compound	system	theory	remark	Bader charge of Zr (with the core hole, counting its charge) [e]
hydroxylated monoclinic ZrO2(-111), with 4.5 bridging OH per nm²	surface Zr atom (bonded to 6 O; 1.8 Å below the adsorbate-free surface's top heavy atom) beside intact adsorbed Ta(NMe2)5, coverage 0.75 per nm²	r²SCAN on r²SCAN+rVV10 geometries	at best metastable, as a reacted form is lower; a bond of the surface opens; less sure, as electrons probably drifted into a level that the hole pulls down	2.57